At the r²SCAN level, Ir$_{2}$CoGe (I4/mcm) shows a theoretical E$_{g}$ of 0.00 eV.
At the r²SCAN level, FeSeI (Cc) shows an E$_{form}$ of -0.29 eV per atom.
According to r²SCAN, Os$_{2}$B$_{3}$ (P6$_{3}$/mmc) has an E$_{form}$ of -0.27 eV per atom.
At the r2SCAN+rVV10 level, NaBiO2 (P42mc) shows a density of 7.27 g/cc, an E$_{compound}$ − E$_{competing}$ phases of 64 meV per atom and a cohesive energy of 3.80 eV per atom.
According to r2SCAN+D4, C7H12N2Cl2 (Cmcm) has a total magnetic moment per atom of 0.00 Bohr magnetons per atom.
At the r²SCAN level, KCoS2 (Cmcm) shows an atomic volume of 23.1 A^3/atom.
According to GGA-PBE, HfTa$_{2}$B$_{4}$ (Immm) has an E$_{form}$ of -0.89 eV per atom.
According to HSE, antimony telluroiodide (C2/m) has a theoretical E$_{g}$ of 1.20 eV. When SbTeI (phase not stated) is measured, the optical gap is 1.28 eV (in the basal plane, light polarised E perpendicular to c).